Simulation summary

Formula; Symmetry; Method; Unscreened Drude plasma energy [eV]; Lowest of the three principal unscreened plasma energies [eV]; Lowest plasmon excitation energy [eV]; Solar absorptivity of the opaque material [%]; Fraction of daylight transmitted by a 10-nm-thick film [%]; Bandwidth of hyperbolic dispersion [eV]
YNbPt₆; P4/mmm; DFT (r2SCAN); 1.94; 1.76; 12.88; 42; 9; 0.00